Computed values

| crystal | system | theory | remark | ⁹¹Zr quadrupole coupling constant CQ [MHz] | integrated spin magnetization in the atom's Voronoi volume [electrons] |
|---|---|---|---|---|---|
| monoclinic zirconia | beryllium replacing zirconium, charge -1, spin 1/2, about C1 symmetry, nucleus: Zr with 7 O at 2.03 to 2.29 Å, 4.25 Å from the atom with the most spin | PBEsol on HSE06 geometries | this charge is never the stable one | 24.7 | 0.009 |